- 4H-SiC (P63mc), Cu on C's site, 4H polytype, quasi-cubic (k) C site, neutral, 3 unpaired electrons, 1e20 defects/cm³: r2SCAN + T-matrix and Boltzmann transport (remark: this method missed its lab check; leaves out scattering by the defect's spin or reorientation) 300 K lattice thermal conductivity k_⊥c 179 W/m-K, phonon thermal conductivity parallel to the c-axis at room temperature 158 W/m-K